Q: What does HSE06 + spin-orbit coupling give for conduction-band electrons in MgZnTe₂ [I4̄2d]?
A: The peak thermoelectric power factor per relaxation time at 300 K for a thermopower magnitude of 100 μV/K or more is 1.6 ×10¹⁰ W/(m K² s).

Task: estimate the HSE06 + spin-orbit coupling result for holes in C₈H₈O₄Zn [P1̄] (remark: The holes are so heavy that they may hop rather than move in bands, which the calculation assumes).
Answer: maximum S²σ/τ at 300 K 5.7 ×10¹⁰ W/(m K² s), maximum S²σ/τ at 600 K 6.1 ×10¹⁰ W/(m K² s) and maximum S²σ/τ at 900 K 5.3 ×10¹⁰ W/(m K² s)

Task: estimate the r2SCAN + spin-orbit coupling result for holes in orthorhombic cesium lead bromide.
Answer: maximum S²σ/τ at 300 K 11 ×10¹⁰ W/(m K² s), maximum S²σ/τ at 600 K 16 ×10¹⁰ W/(m K² s) and maximum S²σ/τ at 900 K 18 ×10¹⁰ W/(m K² s)

Task: estimate the HSE06 + spin-orbit coupling result for electrons in TaVO5 [Pnma].
Answer: maximum S²σ/τ at 300 K 4.7 ×10¹⁰ W/(m K² s), maximum S²σ/τ at 600 K 13 ×10¹⁰ W/(m K² s) and maximum S²σ/τ at 900 K 21 ×10¹⁰ W/(m K² s)

Q: What does r2SCAN + spin-orbit coupling give for conduction-band electrons in LaPS [Pnma] (remark: The undoped crystal's own electrons and holes change the coefficient by 10 μV/K or more up to 10¹⁸ per cm³ at 600 K and up to 10¹⁹ at 900 K, and the second set's often at heavier doping and lower temperature too. Those values hang on the gap, and on giving electrons and holes the same relaxation time. r2SCAN usually makes a gap too narrow. HSE06 gives these bands a gap of 0.73 eV)?
A: The peak thermoelectric power factor per relaxation time at 300 K for a thermopower magnitude of 100 μV/K or more is 2.5 ×10¹⁰ W/(m K² s), the peak thermoelectric power factor per relaxation time at 600 K for a thermopower magnitude of 100 μV/K or more is 8.5 ×10¹⁰ W/(m K² s) and the peak thermoelectric power factor per relaxation time at 900 K for a thermopower magnitude of 100 μV/K or more is 27 ×10¹⁰ W/(m K² s).

Task: estimate the HSE06 + spin-orbit coupling result for conduction-band electrons in Rb₂TiSi₃O₉ [P6₃/m].
Answer: maximum S²σ/τ at 300 K 27 ×10¹⁰ W/(m K² s), maximum S²σ/τ at 600 K 29 ×10¹⁰ W/(m K² s) and maximum S²σ/τ at 900 K 25 ×10¹⁰ W/(m K² s)

Q: What does r2SCAN + spin-orbit coupling give for conduction-band electrons in AgBiF₄ [P4/mmm]?
A: The maximum S²σ/τ at 300 K is 3.2 ×10¹⁰ W/(m K² s), the maximum S²σ/τ at 600 K is 8.9 ×10¹⁰ W/(m K² s) and the maximum S²σ/τ at 900 K is 16 ×10¹⁰ W/(m K² s).

Task: estimate the r2SCAN + spin-orbit coupling result for electrons in ZnCo2Se4 [Fd-3m] (remark: The undoped crystal's own electrons and holes change the coefficient by 10 μV/K or more up to 10¹⁸ per cm³ at 300 K, up to 10¹⁹ at 600 K and up to 10²⁰ at 900 K, and the second set's often at heavier doping and lower temperature too. Those values hang on the gap, and on giving electrons and holes the same relaxation time. r2SCAN usually makes a gap too narrow. HSE06 gives these bands a gap of 0.91 eV).
Answer: peak thermoelectric power factor per relaxation time at 300 K for a thermopower magnitude of 100 μV/K or more 25 ×10¹⁰ W/(m K² s)

Task: estimate the r2SCAN + spin-orbit coupling result for electrons in HfNCl [R-3m].
Answer: maximum S²σ/τ at 300 K 13 ×10¹⁰ W/(m K² s), maximum S²σ/τ at 600 K 27 ×10¹⁰ W/(m K² s) and maximum S²σ/τ at 900 K 39 ×10¹⁰ W/(m K² s)

Q: What does r2SCAN + spin-orbit coupling give for conduction-band electrons in Cs₂PdC₂ [P3̄m1]?
A: The maximum S²σ/τ at 300 K is 21 ×10¹⁰ W/(m K² s), the maximum S²σ/τ at 600 K is 49 ×10¹⁰ W/(m K² s) and the maximum S²σ/τ at 900 K is 70 ×10¹⁰ W/(m K² s).

Q: What does r2SCAN + spin-orbit coupling give for conduction-band electrons in ZnGa₂SeS₃ [P1]?
A: The maximum S²σ/τ at 300 K is 3.1 ×10¹⁰ W/(m K² s), the maximum S²σ/τ at 600 K is 11 ×10¹⁰ W/(m K² s) and the maximum S²σ/τ at 900 K is 24 ×10¹⁰ W/(m K² s).

Task: estimate the r2SCAN + spin-orbit coupling result for holes in Hg₂CdO₂(SO₄) [P1̄].
Answer: maximum S²σ/τ at 300 K 6.3 ×10¹⁰ W/(m K² s), maximum S²σ/τ at 600 K 13 ×10¹⁰ W/(m K² s) and maximum S²σ/τ at 900 K 15 ×10¹⁰ W/(m K² s)

Task: estimate the r2SCAN + spin-orbit coupling result for conduction-band electrons in aluminum antimonate [Cmmm].
Answer: maximum S²σ/τ at 300 K 2.4 ×10¹⁰ W/(m K² s), maximum S²σ/τ at 600 K 6.5 ×10¹⁰ W/(m K² s) and maximum S²σ/τ at 900 K 12 ×10¹⁰ W/(m K² s)

Task: estimate the r2SCAN + spin-orbit coupling result for electrons in Pr2NCl3 [Ibam].
Answer: maximum S²σ/τ at 300 K 15 ×10¹⁰ W/(m K² s), maximum S²σ/τ at 600 K 33 ×10¹⁰ W/(m K² s) and maximum S²σ/τ at 900 K 43 ×10¹⁰ W/(m K² s)

Task: estimate the HSE06 + spin-orbit coupling result for holes in AsSeI [P2₁/c].
Answer: maximum S²σ/τ at 300 K 12 ×10¹⁰ W/(m K² s), maximum S²σ/τ at 600 K 19 ×10¹⁰ W/(m K² s) and maximum S²σ/τ at 900 K 27 ×10¹⁰ W/(m K² s)

Task: estimate the r2SCAN + spin-orbit coupling result for conduction-band electrons in Ca₃VN₃ [Cmcm] (remark: The undoped crystal's own electrons and holes change the coefficient by 10 μV/K or more up to 10¹⁹ per cm³ at 900 K, and the second set's often at heavier doping and lower temperature too. Those values hang on the gap, and on giving electrons and holes the same relaxation time. r2SCAN usually makes a gap too narrow. HSE06 gives these bands a gap of 1.89 eV).
Answer: peak thermoelectric power factor per relaxation time at 300 K for a thermopower magnitude of 100 μV/K or more 8.2 ×10¹⁰ W/(m K² s)